DFT results

[DD-r²SCAN] monoclinic HfO2 (space group P21/c), interstitial Fe, net spin 3 μB at charge +3 and 4 μB at charge +2: (3+/2+) CTL above the VBM = 2.09 eV, (3+/2+) CTL below the CBM = 4.49 eV